Calculated properties

r²SCAN predicts that the (211) surface of Zr3Al2O (P4132) has a surface energy σ of 1.90 J/m².